Calculated properties

formula & case & theory & remark & result \\
\hline
amorphous TiO$_2$ with 4.1 OH/nm² & reaction Ru(tmm)(CO)3 → Ru(tmm)(CO)2* + CO (Ru(tmm)(CO)3 = tricarbonyl(trimethylenemethane)ruthenium) at a full inhibitor layer of acetylacetone (enol) (bound by Hacac + OH* → C5H7O2* + H2O; 2.0 per nm²), less one molecule per cell,, 1.46 nm² slab cell, gas phase at 10 Pa & transition-state theory on ωB97M-V//r2SCAN+rVV10 & not checked against measurements; one patch of a glass that a learned potential made; with estimated vibrations & Arrhenius activation energy of desorption of the gaseous product (250 °C) 0.27 eV; log10 of the rate constant of desorption of the gaseous product in s⁻¹ (250 °C) 11.8 \\
polar orthorhombic (Pca21) ZrO$_2$ with Mg on 3.12% of the cation sites and compensating vacancies on 1.56% of the O sites & uniform cation-plane-crossing switching path through Pbcm (oxygen crosses), (001) film, ε$_{biax}$ = -2%, one quasirandom Zr$_{31}$MgO$_{63}$ cell & HSE06 on r2SCAN+rVV10 geometries & not checked against measurements & switching barrier 142.6 meV per formula unit \\
Cl atom elimination from Si(SiH$_3$)Cl$_2$ upon gas-phase electron capture to leave the Si(SiH$_3$)Cl⁻ anion & - & PBE0-D3(BJ)//ωB97X-D3(BJ) & not checked against measurements & thermochemical threshold energy at 0 K 1.95 eV \\
CO/Pt(111) & 1.29 nm² surface supercell & RPBE//rev-vdW-DF2 & the surface itself rearranges; a forced packing, past saturation & mean adsorption energy per adsorbate (negative if bound) (15.5 per nm²) -0.19 eV \\
CH2CHCCH adsorbed on Mo/Si-terminated tetragonal MoSi2(110) & - & rev-vdW-DF2 & this method missed its lab check on binding energies & harmonic free energy of adsorption at 10 Pa (200 °C) -1.86 eV; harmonic free energy of adsorption at 10 Pa (300 °C) -1.54 eV; harmonic free energy of adsorption at 10 Pa (400 °C) -1.22 eV \\
gas-phase dissociation Zr(OiPr)2 → Zr(OiPr) + OiPr & - & PBE0-D3(BJ)//ωB97X-D3(BJ) & not checked against measurements; a ground state's spin is unsure & bond dissociation energy at 0 K 4.97 eV \\
gaseous PdOBr & name: bromooxopalladium & binary-encounter-Bethe (BEB) theory on Hartree-Fock orbitals with an ωB97M-V threshold & not checked against measurements; its ionization threshold is unsure; Hartree-Fock's electronic state may differ from DFT's & total electron-impact ionization cross section at 70 eV 10.1 Å²; total electron-impact ionization cross section at 100 eV 9.86 Å²; total electron-impact ionization cross section at 200 eV 7.99 Å²; total electron-impact ionization cross section at 500 eV 4.83 Å²; total electron-impact ionization cross section at 1000 eV 2.97 Å² \\
substitutional Ti at a site 2.2 Å below the Ir(111) surface & - & RPBE on rescaled rev-vdW-DF2 geometries & the same calculation in rev-vdW-DF2 missed its lab check on pure metals & substitution energy (Ti taken from solid Ti, Ir returned to solid Ir) -3.24 eV; segregation energy (from the like site 4.4 Å deep, negative if this site is favored) -0.64 eV \\